Calculated properties

Within PBEsol, Sc5YGaN7 [#160] is found to have an E_form of -1.75 eV per atom.